Calculated properties

r²SCAN predicts that Ca4AgO5 (C2/m) (bands: r2scan) has a bandwidth W of the frontier d states of 0.35 eV, a maximum hopping amplitude t_max of the frontier d bands of 0.073 eV and a spread in frontier d-orbital energies εd of 0.00 eV.
r²SCAN predicts that Ba2ZrMoO6 (P4/mmm) (bands: r2scan) has a bandwidth W of the frontier d states of 1.89 eV, a maximum hopping amplitude t_max of the frontier d bands of 0.385 eV and a spread in frontier d-orbital energies εd of 0.12 eV.
r²SCAN gives chromium(II) orthosilicate (P4₂/mcm) (bands: r2scan) a bandwidth W of the frontier d states of 3.96 eV, a maximum hopping amplitude t_max of the frontier d bands of 0.807 eV and a spread in frontier d-orbital energies εd of 0.64 eV.